DFT results

With DFT (PBEsol), we obtain for TaW3 (space group Pm-3m, #221) a density of states within about 0.2 eV of the Fermi energy of 1.338 states/eV per atom and an avg. Fermi velocity vF of 3.743 10⁵ m/s.
With DFT (PBE), we obtain for RbKTe (space group F-43m, #216) a polycrystalline transverse sound velocity of 1.445 km s⁻¹ and a θD from the mean sound velocity of 130.4 K.
With DFT (PBEsol), we obtain for NiPtAl (space group I4mm) a ΔHf of -0.6 eV/atom.
Calculations on Sr4SeS3 (space group Pm-3m) with DFT (PBEsol) yield a polycrystalline longitudinal sound velocity of 4.896 km s⁻¹, a polycrystalline transverse sound velocity of 2.888 km s⁻¹ and a θD from the mean sound velocity of 315.6 K.